Computed values

When MnCrB₈ in C2/m, No. 12 is calculated with GGA-PBEsol, the shortest distance from B to its first shell of neighbours is 1.712 Å and the longest distance from B to its first shell of neighbours is 2.190 Å.